First-principles data

La6GeAs2 in Amm2, orthorhombic / SevenNet-0 (machine-learned potential) (remark: without LO-TO splitting) / highest optical phonon frequency at Γ 149 1/cm
C2H4N2S2 in P2_1/c, monoclinic / r²SCAN+D3(BJ) / average electron effective mass 1.20 m₀
GaAlTe2 in P4/nmm, tetragonal / r2SCAN (remark: doubtful: the k-mesh, or the interpolation on it, may be too coarse) / electronic density of states near the Fermi level (within about 0.2 eV) 0.407 states/eV per atom
FeY6As2 in P-62m, hexagonal / PBEsol / Hill-averaged shear modulus G_H 35.81 GPa / polycrystalline Young's modulus (Hill) 90.67 GPa / C11 107.3 GPa / C12 53.16 GPa / C13 41.42 GPa / C33 97.00 GPa
WTiSn2Se8 in C2/m / revTPSS / calculated E_g 0.0 eV
TiScNa2O4 in P2/m, monoclinic, ε_biax = +1.6% in the (001) plane / TASK / total magnetic moment per atom 0.1 μB per atom
CoMo3V4 in P4/mmm, tetragonal / LDA / electronic density of states near the Fermi level (within about 0.2 eV) 0.964 states/eV per atom / largest local magnetic moment (spin contribution) 0.000 μB
LaMn2SiN in Cmcm / PET-OMat-S (machine-learned potential) / volume 15 Å³/atom
Al3Co in P6_3/mmc, hexagonal, +0.75% [0001] uniaxial strain / LDA / electronic density of states near the Fermi level (within about 0.2 eV) 0.202 states/eV per atom / ΔE vs. the undeformed cell 0.706 meV/atom / tension-positive uniaxial stress 2.214 GPa
WV2Si6 in C222, orthorhombic, +2% [001] uniaxial strain / rMS-RPBEl / electronic density of states near the Fermi level (within about 0.2 eV) 0.501 states/eV per atom
VGa2O4 in Imma / r2SCAN / volume 11 Å³/atom
CuZn3Hg2Mg2S8 in Pm, monoclinic / PBEsol+D3(BJ) / electronic density of states near the Fermi level (within about 0.4 eV) 0.299 states/eV per atom